Calculations on a vacancy of O next to interstitial H in monoclinic HfO2 (P21/c) (on the O site with 3 Hf neighbours at a mean 2.08 Å, net spin 0 μB at charge +1 and 1 μB at charge 0) with HISS (remark: one charge is never the lowest (negative U)) yield a generalized coordinate change ΔQ, charge states +1/0 of 2.37 amu^½ Å and a maximum ionic displacement between the +1 and 0 charge states of 0.13 Å. Calculations on substitutional magnesium on the silicon site neighboring substitutional sulfur on the oxygen site (MgSi–SO) in alpha-quartz SiO2 (charge-state-specific ground-state geometry) with r²SCAN (remark: not checked against measurements) yield an Ω_rel at q = 0 of 12.7 Å³, a biaxial strain coefficient of the formation energy, (001) plane, tensile strain positive, charge state q = 0 of -15 meV/%, a strain sensitivity of the defect formation energy under [100] uniaxial tensile stress, signed minimum over orientations (q = 0) of -71 meV/% and a strain derivative of the defect formation energy for uniaxial stress along [100] (tensile strain positive), charge state 0, maximum over defect orientations of 34 meV/%.